dissociation of adsorbed SiI2 into adsorbed SiI and I on Cu(111) by rev-vdW-DF2 (remark: not checked against measurements) => reaction energy (each species adsorbed separately) -0.47 eV
graphite (0001), one impact of a neutral 56 eV Ar atom, incident along the normal, on a line that passes 0.70 Å from C at the top and 0.72 Å from C at the top, slab at 0 K, at the moment of the greatest force on the projectile by DFT-r2SCAN (remark: not checked against measurements; one trajectory, not a mean) => potential energy (relative to the slab at rest and the projectile far away) 24.68 eV
the aqueous cleavage of the Si-H bond of Si(SiH3)(SnH3)(OH)-H (a cluster model of SiGeSn) by water, 3 further explicit waters, in pure water, direct path with no adduct by ωB97M-V/SMD//B3LYP-D4 (remark: this method missed its lab check) => gas-phase electronic part of the Gibbs energy barrier at 25 °C 82.8 kJ/mol, continuum solvation part of the Gibbs energy barrier at 25 °C -11.1 kJ/mol, zero-point part of the Gibbs energy barrier at 25 °C -5.0 kJ/mol, thermal enthalpy part of the Gibbs energy barrier at 25 °C -2.3 kJ/mol, entropic (-TΔS) part of the Gibbs energy barrier at 25 °C 48.9 kJ/mol
isolated neutral Mg–Ru diatomic system, lowest state identified, atoms colliding head-on, vs. initial relative kinetic energy by scalar-relativistic Hartree-Fock (remark: not checked against measurements) => distance of closest approach (at 1 eV) 2.196 Å, distance of closest approach (at 3 eV) 1.919 Å, distance of closest approach (at 10 eV) 1.565 Å, distance of closest approach (at 30 eV) 1.278 Å, distance of closest approach (at 100 eV) 0.988 Å, distance of closest approach (at 300 eV) 0.733 Å
zincite (ZnO), N_O-Va_Zn associate, ground-state configuration in each charge state by DFT-HSE06 (remark: not checked against measurements) => lowest principal value of the elastic dipole (positive if it expands the crystal) (charge +1, Fermi level at the valence band top) 11.6 eV, middle principal value of the elastic dipole (positive if it expands the crystal) (charge +1, Fermi level at the valence band top) 12.6 eV, highest principal value of the elastic dipole (positive if it expands the crystal) (charge +1, Fermi level at the valence band top) 14.6 eV
the gas-phase reaction MoFCl4 → MoCl4 + F by a collision-limit estimate on r2SCAN-D4//PBE0-D3(BJ) (remark: not checked against measurements) => log10 of an upper bound on the high-pressure rate constant in s⁻¹ (200 °C) -21.7, log10 of an upper bound on the high-pressure rate constant in s⁻¹ (300 °C) -15.0, log10 of an upper bound on the high-pressure rate constant in s⁻¹ (400 °C) -10.4
amorphous Al2O3 with 7.2 OH per nm², reaction CHO2* + H* → HCOOH at a full inhibitor layer of HCOOH (bound by HCOOH + OH* → CHO2* + H2O; 4.5 per nm²), 1.11 nm² cell by transition-state theory on optB88-vdW//r2SCAN+rVV10 (remark: r2SCAN+rVV10 missed its lab check on layers' densities and losses; one patch of a glass that a learned potential made; other bonds change too; the loss may only thin the layer; the slab has a lower form) => log10 of the net rate per site in s⁻¹, ignoring competing reactions (150 °C) 1.4, log10 of the net rate per site in s⁻¹, ignoring competing reactions (250 °C) 4.2, log10 of the net rate per site in s⁻¹, ignoring competing reactions (350 °C) 5.8, log10 of the net rate per site in s⁻¹, ignoring competing reactions (450 °C) 6.9
amorphous oxide of In and Zn in the atomic ratio 5:1, In atom (bonded to 7 O; to 6 O without the defect; 3.93 Å from the defect) at an O vacancy holding two H (charge 0; as two H on metals; the missing O was bonded to 3 In; nearest metals In at 2.0 Å, In at 2.1 Å, In at 2.3 Å, In at 2.8 Å and In at 3.3 Å) by LAK on r2SCAN geometries (remark: such values missed their lab check, which had only other elements; a learned potential made the glass) => quadrupole coupling C_Q of ¹¹⁵In 93 MHz
brookite TiO2 with 2 Al for Ti and 2 Sb for Ti in 8 formula units, lowest arrangement found, stress-free, space group P-1 by HSE06 on r2SCAN+rVV10 geometries (remark: not checked against measurements; the brookite cell's phonons weren't tested) => calculated band gap 4.15 eV
gas-phase dissociation ZnCl(NEt2) → ZnCl + NEt2 by PBE0-D3(BJ)//ωB97X-D3(BJ) (remark: not checked against measurements) => bond dissociation energy at 0 K 2.81 eV
clean TiN(100), reaction MoCl5 → MoCl4* + Cl* at a full inhibitor layer of pivalic acid (bound by tBuCOOH → C5H9O2* + ½ H2; 3.9 per nm²), less one molecule per cell,, 1.78 nm² supercell by optB88-vdW//r2SCAN+rVV10 (remark: not checked against measurements) => transition-state energy (relative to the separated reactants) -0.96 eV, shift of the transition-state energy by the inhibitor (inhibited less uninhibited surface, each at its best site) 4.11 eV
isolated neutral Al–Pb diatomic system, spin-polarized (unrestricted), lowest state found by scalar-relativistic r2SCAN => expectation value of S² (1.2 Å apart) 0.76, expectation value of S² (1.3 Å apart) 0.76, expectation value of S² (1.4 Å apart) 0.76, expectation value of S² (1.5 Å apart) 0.77, expectation value of S² (1.6 Å apart) 0.77, expectation value of S² (1.8 Å apart) 0.77
low-density amorphous InGaZnO4 (5.53 g/cm³), O atom (bonded to 3 In and 1 Zn; 3.63 Å from the defect) at interstitial H (charge +1; as a hydroxyl; nearest metals Zn at 2.5 Å, In at 2.6 Å, In at 2.6 Å, In at 2.7 Å and Ga at 2.9 Å) by DFT-r2SCAN (remark: such values missed their lab check; a learned potential made the glass) => quadrupole coupling C_Q of ¹⁷O -2.91 MHz, field-gradient asymmetry η 0.52
gaseous Bi(NMe2)2, name: bis(dimethylamido)bismuth by ωB97M-V//ωB97X-D3(BJ) => change in the cation's energy on relaxing from the neutral's geometry -0.53 eV, change in the anion's energy on relaxing from the neutral's geometry -0.37 eV
isolated neutral Xe–Ba diatomic system, lowest-lying state found, measured from the free-atom dissociation limit by scalar-relativistic LDA (remark: not checked against measurements) => interaction energy (3.75 Å apart) -0.009 eV, interaction energy (4 Å apart) -0.037 eV, interaction energy (4.4 Å apart) -0.056 eV
surface reaction cyclo[C(CH3)CH2CH2CH2CH2](ads) → cyclo[C(CH3)CH2CH2CH2CH](ads) + H(ads) on Pt(111) by harmonic transition-state theory on rev-vdW-DF2 (remark: this method missed its lab check on barriers) => log10 of the forward rate constant in s⁻¹ (200 °C) 8.3, log10 of the forward rate constant in s⁻¹ (300 °C) 9.1, log10 of the forward rate constant in s⁻¹ (400 °C) 9.7, log10 of the backward rate constant in s⁻¹ (300 °C, per site at unit coverages) 4.6
elementary step CH3F* + * → CH3* + F* on Al3Ti(110) with Al termination by harmonic transition-state theory on optB88-vdW//rev-vdW-DF2 (remark: the same calculation in rev-vdW-DF2 missed its lab check on barriers) => log10 of the forward rate constant in s⁻¹ (200 °C) 8.5, log10 of the forward rate constant in s⁻¹ (300 °C) 9.2, log10 of the forward rate constant in s⁻¹ (400 °C) 9.8, log10 of the backward rate constant in s⁻¹ (300 °C, per site at unit coverages) -8.0, log10 of the reaction probability per collision from the gas (300 °C) -3.0
isolated neutral Hf–Au diatomic system, lowest state identified, atoms colliding head-on, vs. initial relative kinetic energy by scalar-relativistic Hartree-Fock (remark: not checked against measurements; lacks spin-orbit coupling, which matters here) => distance of closest approach (at 1 eV) 2.118 Å, distance of closest approach (at 3 eV) 1.999 Å, distance of closest approach (at 10 eV) 1.768 Å, distance of closest approach (at 30 eV) 1.513 Å, distance of closest approach (at 100 eV) 1.236 Å
gaseous YI3, name: yttrium triiodide by CCSD(T)//ωB97X-D3(BJ) (remark: not checked against measurements) => vertical ionization energy 9.58 eV, adiabatic ionization energy 9.11 eV, adiabatic electron affinity 1.87 eV
gaseous AlMe2(NEtMe)⁻, doublet, anion of: (ethylmethylamido)dimethylaluminium by ωB97X-D3(BJ) (remark: the ion is at best metastable) => zero-point energy 4.904 eV
tetragonal (P42/nmc) phase of HfO2 doped with Y on 6.25% of cation sites, with 1.56% of the O sites vacant for charge compensation, coherent with the (001) plane of the polar phase at +3% biaxial strain, in its own most stable orientation, one SQS supercell (Hf30Y2O63) by DFT (LDA) (remark: not checked against measurements; the tetragonal cell is distorted, and is tetragonal only on average) => mean optical permittivity 4.92
amorphous In-Ga-Zn oxide (In:Ga:Zn = 1:1:4), O atom (bonded to 1 In and 3 Zn; 2.75 Å from the defect) at an O vacancy holding two H (charge 0; as two H on metals; the missing O was bonded to 4 Zn; nearest metals Zn at 1.9 Å, Zn at 2.0 Å, Zn at 2.1 Å, Zn at 2.1 Å and Zn at 3.7 Å) by DFT-r2SCAN (remark: not checked against measurements; a learned potential made the glass; includes a lasting rearrangement of the glass; with the core hole its sign may differ) => initial-state O 1s binding-energy shift (relative to its element's mean in the defect-free film) 0.17 eV, initial-state O 1s binding-energy shift (relative to the same atom without the defect) -0.29 eV
Si DB with Si_2O backbonding near the Al2O3/Si(001) interface, 0.6 Å into the Si from interface 2, the lower (001) face of Si against Al2O3, total charge 0, reaction: Si• + H2 → Si-H + H by LC-ωPBE (remark: one path at one site in one model; the released atom ends up bonded, not free; the same calculation in HSE06 missed its lab check) => energy of the initial state relative to the neutral dangling bond alone and H2 in the gas 0.12 eV, energy of the transition state relative to the neutral dangling bond alone and H2 in the gas 1.05 eV, reaction energy from separated reactants to separated products 0.91 eV
monoclinic ZrO2 [P2_1/c, monoclinic], Va_O-H_i associate, -1 charge state, on the oxygen site with 4 zirconium neighbors between 2.15 and 2.27 Å by DFT-r2SCAN => Bader charge of Zr (one atom 1.9 Å from the defect's centre) 2.34 e, Bader charge of Zr (one atom 2.0 Å from the defect's centre) 2.38 e, Bader charge of Zr (one atom 2.4 Å from the defect's centre) 2.56 e, Bader charge of O (mean over 2 atoms 2.4 Å from the defect's centre) -1.36 e, Bader charge of O (one atom 2.7 Å from the defect's centre) -1.30 e, Bader charge of O (one atom 2.8 Å from the defect's centre) -1.31 e